DFT results

[phonons alone in PBEsol, at 300 K, with spin-orbit coupling] rhombohedral MgHfH4 (space group R-3m): resistivity due to phonon scattering at 300 K, calculated with spin-orbit interaction = 16.58 micro-ohm cm, electron mean free path at 300 K including spin-orbit coupling = 16.0 nm